| Compound | Space group | System | Functional | Remark | net spin within the atom's Voronoi cell [electrons] | PAW-sphere s spin population of the atom [electrons] | Integrated p spin density inside the atomic PAW sphere [electrons] | Integrated d spin density inside the atomic PAW sphere [electrons] |
|---|---|---|---|---|---|---|---|---|
| HfO2 | Pca21 | La on Hf's site next to Ta on Hf's site, charge -3, spin 1/2, about C1 symmetry, nucleus: Hf with 7 O at 2.07 to 2.50 Å, 3.05 Å from the atom with the most spin | HSE06 | the electron may be partly the host's own | 0.096 | 0.001 | 0.002 | 0.063 |